Calculated properties

compound; space group; system; method; result
(110)-oriented InBN2 surface; I-42d, no. 122; 4.8 Å film; HSE06 hybrid DFT; specific surface energy 1.15 J m-2
ZnHfN2; I-42d, no. 122; C substitutional on N (C_N), 1 in 16; PBEsol+SOC; "total magnetic moment per cell 0.979 Bohr magnetons; maximum spin magnetic moment on a single atom 0.264 Bohr magnetons; maximum absolute site-resolved orbital moment m_orb 0.031 Bohr magnetons"